{"compound": "gaseous RuI2(CO)4", "system": "name: tetracarbonyldiiodoruthenium", "method": "binary-encounter-Bethe (BEB) theory on G0W0 levels//ωB97X-D3(BJ)", "remark": "not checked against measurements", "peak electron-impact total ionization cross section (TICS) [Å²]": 27.9, "electron energy at the peak of the ionisation cross section [eV]": 70}